First-principles data

We ran r2SCAN+rVV10//rev-vdW-DF2 on AlCl2* → AlCl* + Cl* on the Al-terminated RuAl(100) surface (remark: this method puts whole depositions too far uphill) and found that its energy change of the surface reaction, each species adsorbed on its own is 0.47 eV.
When the reaction Ru(chd)(CO)3 → Ru(chd)(CO)2* + CO* (Ru(chd)(CO)3 = tricarbonyl(1,3-cyclohexadiene)ruthenium) at a full inhibitor layer of butanal (bound by butanal → C4H7O* + ½ H2; 3.8 per nm²) on bare Ru(0001) (1.57 nm² cell) is calculated with r2SCAN+rVV10 (remark: not checked against measurements; a product has no bond to the surface, and might desorb), the energy of the adsorbed products relative to the separated reactants is -1.04 eV.
We ran HSE06-D3(BJ)//r2SCAN+rVV10 on the reaction C4H10O3P* + H2O → BuPO3H2 + OH* at a full inhibitor layer of butylphosphonic acid (bound by BuPO3H2 + OH* → PC4H10O3* + H2O; 5.4 per nm²) on amorphous Al2O3 with 7.2 OH per 100 Å² of surface (simulation cell cross-section 1.11 nm²) (remark: r2SCAN+rVV10 missed its lab check on layers' densities and losses; one patch of a glass that a learned potential made; other bonds change too; the reference surface relaxed to a lower form; the slab has a lower form) and found that its reaction energy including product desorption, relative to the separated reactants is 1.52 eV.
We ran r2SCAN+rVV10//rev-vdW-DF2 on the reaction Mo(C6H6)* → Mo(cyclo[CCHCHCHCHCH])* + H* on Mo(111) (remark: this method puts whole depositions too far uphill) and found that its energy change of the surface reaction, each species adsorbed on its own is -0.26 eV.
We ran r2SCAN+rVV10//rev-vdW-DF2 on *CH3CO → *CH3C + *O over Ni(111) (remark: not checked against measurements) and found that its energy change of the surface reaction, each species adsorbed on its own is -0.54 eV.
When SiCl2* -> SiCl* + Cl* on RhSi(011) with the MnP structure, Si-terminated, in the b < a < c setting is calculated with r2SCAN+rVV10//rev-vdW-DF2 (remark: not checked against measurements), the energy change of the surface reaction, each species adsorbed on its own is -0.01 eV.
We ran RPBE//rev-vdW-DF2 on the reaction (Cp)* → cyclo[CCHCHCHCH]* + H* on Rh(211) (remark: not checked against measurements) and found that its energy change of the surface reaction, each species adsorbed on its own is 0.53 eV.
When the reaction HfCl4 → HfCl3* + Cl* at a full inhibitor layer of trimethoxy(propyl)silane (bound by Si(nPr)(OMe)3 → SiC5H13O2* + CH2O* + ½ H2; 2.0 per nm²) on bare W(110) (1.48 nm² cell) is calculated with r2SCAN+rVV10 (remark: not checked against measurements; the inhibitors move aside, over an unknown barrier), the energy of the adsorbed products relative to the separated reactants is -1.40 eV.
When the reaction H* + H* → H2(g) (recombinative desorption) at two top atoms that surface each other across a trough (Al-H and N-H) on otherwise clean AlN(10-10) (1.23 nm² cell) is calculated with rev-vdW-DF2//r2SCAN+rVV10 (remark: not checked against measurements), the energy of reaction to the separated products is 1.26 eV, the reaction energy with products still adsorbed is 1.04 eV and the ΔE_des of the gaseous product is 0.21 eV.
When the reaction MoO2Cl2 → MoO2Cl* + Cl* at a full inhibitor layer of aniline (bound by aniline → aniline*; 1.8 per nm²) on bare Pt(111) (1.67 nm² cell) is calculated with r2SCAN+rVV10 (remark: not checked against measurements), the energy of the adsorbed products relative to the separated reactants is -1.90 eV.
We ran r2SCAN on r2SCAN+rVV10 geometries on the reaction Si-O + H2O → Si-OH + H-O of one molecule with one Si-O bond in amorphous Y2Si2O7 (mean over 3 typical bonds) (remark: the same calculation in r2SCAN+rVV10 missed its lab check on reaction energies; a learned potential made the glass; the search is unsure in glasses with a metal; many such bonds gave no path; at some sites the attacked bond doesn't fully break) and found that its ΔE_rxn (vs. free molecule + empty glass, negative = favourable) is 0.92 eV.
When the Ti(CH3)(NH2)Cl3* fragmentation step giving Ti(NH2)Cl3* + CH3* on a TiN(100) slab with an N/Ti mixed termination is calculated with optB88-vdW//rev-vdW-DF2 (remark: this method puts whole depositions too far uphill), the energy change of the surface reaction, each species adsorbed on its own is -0.47 eV.
When the reaction AlH2I* → AlHI* + H* on Al/Sc-terminated Al3Sc(111) is calculated with RPBE//rev-vdW-DF2 (remark: this method puts whole depositions too far uphill), the energy change of the surface reaction, each species adsorbed on its own is -0.53 eV.
When AlClI* → AlCl* + I* on the Al-terminated Al3Ta(110) surface is calculated with r2SCAN+rVV10//rev-vdW-DF2 (remark: this method puts whole depositions too far uphill), the energy change of the surface reaction, each species adsorbed on its own is 0.51 eV.
We ran RPBE//r2SCAN+rVV10 on the reaction BH3(g) → BH2* + H* (dissociative adsorption) at the two atoms of one dimer (bare Ge and bare Ge) on clean Ge(001)-2×1 (2.56 nm² cell) (remark: not checked against measurements; other bonds change too) and found that its reaction energy relative to the separated reactants is -0.86 eV.
When the reaction SnCl4(g) → SnCl3* + Cl* (dissociative adsorption) at the two atoms of the upper terrace's last dimer (bare Si and bare Si) on otherwise H-terminated Si(001)-(2×1) with rebonded SB steps (periodic surface cell, 4.73 nm²) is calculated with HSE06-D3(BJ)//r2SCAN+rVV10 (remark: not checked against measurements; a bare dimer is flat rather than buckled in some state), the reaction energy relative to the separated reactants is -3.36 eV.